Computed values

According to r²SCAN+rVV10, the 2H-WSe2(0001) surface (space group P6_3/mmc, hexagonal) (Se-terminated, with W beneath) has an E_cleav of 24.2 meV Å⁻² and a tensile surface stress τ averaged over in-plane directions of 0.0 N/m.
At the DFT (r2SCAN) level, a single rhodium impurity atom in Nb5N6 (space group P6_3/mcm, hexagonal) (remark: it replaces Nb; with a chemical potential of -1.92 eV for the replaced atom) shows a solution energy relative to the elemental solute of 1.66 eV.
At the DFT (r2SCAN) level, the BaSrAg2(100) surface (space group Amm2, orthorhombic) (terminated by half a layer of SrAg, with BaAg beneath) shows a surface energy γ of 0.6 J/m^2.
According to r²SCAN+rVV10, the Ta2O3(SeO4)2(0001) surface (space group R-3m, rhombohedral) (O-terminated, with Se beneath, from the bulk band edges) has an ionization potential of 9.6 eV.
According to DFT (r2SCAN), the weberite-type La3TaO7(011) surface (O-terminated, with 2 O beneath) has a shift of the outer O atoms toward the vacuum, relative to the slab midplane of -0.16 Å.
According to r²SCAN with HSE06 band edges, a native O interstitial in MgGa4O7 (space group C2/c, monoclinic) has an E(-1/-2) - E_VBM of 3.07 eV and an E_CBM - E(-1/-2) of 1.44 eV.
At the DD-RSH-CAM level, substitutional Pt in C (space group Fd-3m, cubic) shows a ZPL of the conduction-band-to-defect transition (initial charge state +1) of 2.89 eV, a Franck–Condon relaxation energy on electron trapping by the +1 charge state of 0.30 eV, an average vibrational quantum for electron capture by a centre of charge +1 of 86 meV, a classical activation energy for non-radiative electron capture by a centre of charge +1 of 5.54 eV, a PL band maximum ħω_max for radiative capture of a CBM electron in charge state +1 of 2.59 eV and a PL FWHM (300 K, electron capture, initial charge +1) of 0.39 eV.
At the DFT (r2SCAN) level, the Ni3Sn-type La3Al(10-11) surface (terminated by 2 La, with La beneath) shows an E_vac − EF of 2.7 eV.